Crystal; Space group; System; Functional; Remark; Result
Ru; #225; stretched along [221], otherwise unconstrained; r²SCAN; -; "E_strain at tensile strain ε = 1% 2.2 meV atom⁻¹; E_strain at tensile strain ε = 2.5% 13.7 meV atom⁻¹"
GeTe; R3m; polar rhombohedral structure, in tension along [2-1-10], other stresses relaxed; r²SCAN; -; "E_strain at tensile strain ε = 1% 0.6 meV atom⁻¹; E_strain at tensile strain ε = 2.5% 3.6 meV atom⁻¹"
InP; #216; ordered alloy formed by replacing 1 out of every 8 In atoms with Cd, charge-neutral In₇CdP₈ cell with F-43m symmetry, under [111] uniaxial tensile stress, remaining stresses zero; r²SCAN; -; "E_strain at tensile strain ε = 1% 0.7 meV atom⁻¹; E_strain at tensile strain ε = 2.5% 4.4 meV atom⁻¹; E_strain at tensile strain ε = 5% 17.6 meV atom⁻¹; E_strain at tensile strain ε = 7.5% 39.7 meV atom⁻¹; E_strain at tensile strain ε = 10% 70.4 meV atom⁻¹; E_strain at tensile strain ε = 12.5% 108.5 meV atom⁻¹"
Ni2Al3; P-3m1; D513 structure, in tension along [2-1-10], other stresses relaxed; r²SCAN; -; E_strain at tensile strain ε = 15% 176.8 meV atom⁻¹
Ti2N; P42/mnm; anti-rutile-type structure, in tension along [100], other stresses relaxed; r²SCAN; -; "E_strain at tensile strain ε = 15% 142.9 meV atom⁻¹; E_strain at tensile strain ε = 17.5% 188.0 meV atom⁻¹; E_strain at tensile strain ε = 20% 235.6 meV atom⁻¹; E_strain at tensile strain ε = 22.5% 285.2 meV atom⁻¹; E_strain at tensile strain ε = 25% 336.0 meV atom⁻¹; E_strain at tensile strain ε = 27.5% 387.4 meV atom⁻¹"
HfB₂; #191; structure type AlB₂, shear plane (0001), shear direction [2-1-10], other σij = 0; r²SCAN; -; "deformation energy (1.4% strain in shear) 1.6 meV atom⁻¹; deformation energy (3.5% strain in shear) 10.3 meV atom⁻¹; deformation energy (7% strain in shear) 40.5 meV atom⁻¹; deformation energy (10.5% strain in shear) 88.9 meV atom⁻¹; deformation energy (14% strain in shear) 153.3 meV atom⁻¹; deformation energy (17.5% strain in shear) 230.5 meV atom⁻¹"
CdTe; #216; (001)[100] shear loading, all other σij = 0; r²SCAN; -; "deformation energy (1.4% strain in shear) 0.4 meV atom⁻¹; deformation energy (3.5% strain in shear) 2.7 meV atom⁻¹; deformation energy (7% strain in shear) 10.8 meV atom⁻¹; deformation energy (10.5% strain in shear) 24.3 meV atom⁻¹; deformation energy (14% strain in shear) 43.3 meV atom⁻¹; deformation energy (17.5% strain in shear) 67.8 meV atom⁻¹"
Ge; #227; ordered alloy formed by replacing 1 out of every 16 Ge atoms with Se, neutral Ge₁₅Se supercell, space group F-43m, (111)[11-2] shear, all other stress components relaxed; r²SCAN; past the peak, where the crystal may have given way; deformation energy (36.8% strain in shear) 155.5 meV atom⁻¹
Mo₅Si₃; #140; structure type W₅Si₃, tensile axis ∥ [110], other σij = 0; r²SCAN; past the first instability in r2SCAN; "E_strain at tensile strain ε = 12.5% 175.9 meV atom⁻¹; E_strain at tensile strain ε = 15% 232.5 meV atom⁻¹; E_strain at tensile strain ε = 17.5% 290.2 meV atom⁻¹; E_strain at tensile strain ε = 20% 347.4 meV atom⁻¹; E_strain at tensile strain ε = 22.5% 402.9 meV atom⁻¹"
SiC; F-43m; in tension along [210], other stresses relaxed; r²SCAN; -; "E_strain at tensile strain ε = 15% 262.9 meV atom⁻¹; E_strain at tensile strain ε = 17.5% 343.6 meV atom⁻¹; E_strain at tensile strain ε = 20% 429.6 meV atom⁻¹; E_strain at tensile strain ε = 22.5% 518.8 meV atom⁻¹; E_strain at tensile strain ε = 25% 609.3 meV atom⁻¹; E_strain at tensile strain ε = 27.5% 699.7 meV atom⁻¹"
MgAl₂O₄; #227; spinel structure, shear on (111) along [-1-12], other stresses relaxed; r²SCAN; -; "deformation energy (1.4% strain in shear) 0.5 meV atom⁻¹; deformation energy (3.5% strain in shear) 2.9 meV atom⁻¹; deformation energy (7% strain in shear) 12.0 meV atom⁻¹; deformation energy (10.5% strain in shear) 27.7 meV atom⁻¹; deformation energy (14% strain in shear) 50.0 meV atom⁻¹; deformation energy (17.5% strain in shear) 78.7 meV atom⁻¹"
Ag3Sn; Pmmn; D0a structure, axes b < c < a, in tension along [100], other stresses relaxed; r²SCAN; -; "E_strain at tensile strain ε = 10% 22.1 meV atom⁻¹; E_strain at tensile strain ε = 12.5% 28.4 meV atom⁻¹"
Mo; #229; ordered alloy formed by replacing 1 out of every 16 Mo atoms with Se, Mo₁₅Se cell in Pm-3m, no net charge, uniaxial-stress tension in [100], other stress components zero; r²SCAN; -; "E_strain at tensile strain ε = 1% 1.5 meV atom⁻¹; E_strain at tensile strain ε = 2.5% 9.0 meV atom⁻¹; E_strain at tensile strain ε = 5% 34.2 meV atom⁻¹; E_strain at tensile strain ε = 7.5% 72.6 meV atom⁻¹; E_strain at tensile strain ε = 10% 121.1 meV atom⁻¹; E_strain at tensile strain ε = 12.5% 175.9 meV atom⁻¹"
CdSe; #216; stretched along [100], otherwise unconstrained; r²SCAN; -; "E_strain at tensile strain ε = 15% 61.6 meV atom⁻¹; E_strain at tensile strain ε = 17.5% 86.1 meV atom⁻¹; E_strain at tensile strain ε = 20% 115.2 meV atom⁻¹; E_strain at tensile strain ε = 22.5% 149.0 meV atom⁻¹; E_strain at tensile strain ε = 25% 187.3 meV atom⁻¹"
BAs; #216; (111)[1-10] shear loading, all other σij = 0; r²SCAN; -; "deformation energy (21% strain in shear) 208.8 meV atom⁻¹; deformation energy (24.5% strain in shear) 273.0 meV atom⁻¹; deformation energy (28% strain in shear) 341.1 meV atom⁻¹; deformation energy (31.5% strain in shear) 409.8 meV atom⁻¹; deformation energy (35% strain in shear) 478.1 meV atom⁻¹; deformation energy (38.5% strain in shear) 541.5 meV atom⁻¹"
ScN; #225; (110)[1-10] shear loading, all other σij = 0; r²SCAN; -; "deformation energy (1.4% strain in shear) 1.0 meV atom⁻¹; deformation energy (3.5% strain in shear) 6.6 meV atom⁻¹"